Simulation summary

[DFT (PBEsol)] Mg2CdNi3Zn2 (Immm): incompressibility = 110 GPa
[hybrid DFT (HSE06)] Nb3VW2 (P3m1): incompressibility = 226 GPa
[SevenNet-l3i5 (machine-learned potential)] Ti2CuSn (P4/mmm): incompressibility = 113 GPa
[r2SCAN+D3(BJ)] ZrMo3S6Te2 (P3m1): incompressibility = 51 GPa
[rVV10] ReWS3Se (P3m1): incompressibility = 52 GPa
[PET-MAD-S 1.6 (machine-learned potential)] AlZrIn6 (P4/mmm): incompressibility = 62 GPa
[DFT (PBEsol)] RbBiSeTe (R3m): incompressibility = 31 GPa
[DFT (PBEsol)] Hf3Ni (P4/mmm): incompressibility = 132 GPa